{"formula": "ordered In0.4Ga0.6Sb", "sg": "R3m, no. 160", "xc": "r2SCAN", "formation energy [eV atom⁻¹]": -0.21}